[r2SCAN molecular dynamics] HfO2 (hafnia), Hf recoil, baddeleyite-type monoclinic phase, a < b < c, β = 99°, 7 O neighbours, 192 atoms at 0 K, PKA launched ≈3° from a reversed bond vector (pointing away from that bonded atom), at 16° to the closest bond vector and 68° to the c axis, impact parameter 0.6 Å to the O atom 2.1 Å along the path: peak displacement of the struck atom (11.9 eV recoil) = 1.20 Å, peak displacement of the struck atom (17.2 eV recoil) = 1.47 Å, peak displacement of the struck atom (20.6 eV recoil) = 1.62 Å, peak displacement of the struck atom (24.8 eV recoil) = 1.81 Å, peak displacement of the struck atom (29.7 eV recoil) = 2.00 Å, peak displacement of the struck atom (35.7 eV recoil) = 2.25 Å